Calculated properties

r²SCAN predicts that BaSrAuZn (Amm2, no. 38) has an elastic tensor component C44 of 11.6 GPa, an elastic tensor component C55 of 13.0 GPa and an elastic tensor component C66 of 10.4 GPa. r²SCAN gives ScMo4 (I4/m, no. 87) an elastic tensor component C16 of -6.8 GPa.